DFT results

crystal	symmetry	theory	remark	net magnetic moment μ [μB per atom]
La2ScNiPt2C4	Pm	r²SCAN	-	0.00
PbMnZrO5	P3m1	r2SCAN+U+rVV10	the magnetic order is undecided	0.00
Ti6Fe4GeC6As	Pmm2	r²SCAN	-	0.00
Ta3Bi5	Pmma	r2SCAN+rVV10	-	0.00
CuSc3O5	Pm	r²SCAN	-	0.00
PbHgO3	R-3	r²SCAN	-	0.00
GaSiO2(BO3)	P-1	r²SCAN	-	0.00
Ga4BiAs3	P-43m	r2SCAN+rVV10	-	0.00